Simulation summary

Crystal, Symmetry, Case, Method, Remark, Result, measured
monoclinic Y2O3, C2/m, "Gd substituting for Y (site 2 of 3), 1 in 18", r2SCAN, -, calculated largest spacing between adjacent energy levels near the Fermi level 4.548 eV; calculated ε(lowest unoccupied) − ε(highest occupied) 4.548 eV, undoped Y2O3 (Ia-3): band gap 5.6 eV (approximate value)
Ga6Y, "P4/nbm, tetragonal", "neutral gallium vacancy (V(Ga)) (3-fold site), 28-atom cell, Ga-rich growth conditions", r2SCAN, -, E_f 0.81 eV, -
MoNbPd4(110) surface, "Pmmm, orthorhombic", slab thickness = 6.8 Å, PBEsol, -, WF 4.96 eV, -
β-Al2O5Ti, -, "nickel-on-aluminum substitution (Ni(Al)), 1-in-12 replacement", BEEF-vdW, doubtful: it includes the strain energy of another functional's geometry, substitution energy E_sub 6.51 eV, -
Sc4AsTe4, C2/m, "neutral Te vacancy (5-fold site), 27-atom cell", r2SCAN+SOC, -, DOS near E_F (about ±0.4 eV) 0.449 states/eV per atom, -
orthorhombic perovskite O3ScY, -, "iron-on-scandium substitution (Fe(Sc)), dopant: Fe, 25%", r2SCAN+rVV10, -, total spin moment m_s of the cell 5 Bohr magnetons; largest atomic spin magnetic moment 4.112 Bohr magnetons, -
MoCoGe4, Pmc21, -, PBEsol, -, DOS near E_F (about ±0.4 eV) 0.422 states/eV per atom, -
IrNaS2, "R-3m, rhombohedral", "neutral sodium vacancy (V(Na)), cell size N_atoms = 28", PBEsol, -, calculated largest spacing between adjacent energy levels near the Fermi level 1.008 eV; calculated ε(lowest unoccupied) − ε(highest occupied) 0.000 eV, -